First-principles data

Calculations on the gas-phase reaction AsMe3 + H2O → AsMe2(OH) + CH4 with ωB97M(2)//PBE0-D3(BJ) (remark: not checked against measurements) yield a 298 K reaction enthalpy of -27.3 kJ mol⁻¹.

Calculations on the TiSi2(113) surface in Fddd (outer planes as cut: Si/Si/Si/Si at depths of 0.0/0.6/0.8/1.4 Å, axes: 4.8 × 8.3 × 8.5 Å) with RPBE//rev-vdW-DF2 (remark: not checked against measurements) yield a surface energy σ (at mid-range chemical potentials) of 1.7 J/m2.

Calculations on Al(Me-amd)(CH3)2 adsorbed on Ni(111) (Me-amd: N,N'-dimethylacetamidinate) with optB88-vdW//rev-vdW-DF2 (remark: the same calculation in rev-vdW-DF2 missed its lab check) yield a chemisorption or physisorption energy (negative if bound) of -1.90 eV and a formation energy ΔEf with respect to solid aluminum and gaseous CH4, NH3 and H2 of 2.39 eV.

Calculations on layered hexagonal (held flat) AlN with Ca on 12.5% of the cation sites and Si on 12.5% of the cation sites (stress-free, one quasi-random Al36Ca6Si6N48 cell) with r2SCAN+rVV10 yield an ECN of Al of 4.3, an average bond length of Al of 1.945 Å, an ECN of Si of 4.4, an average bond length of Si of 1.849 Å, an ECN of Ca of 4.8 and an average bond length of Ca of 2.224 Å.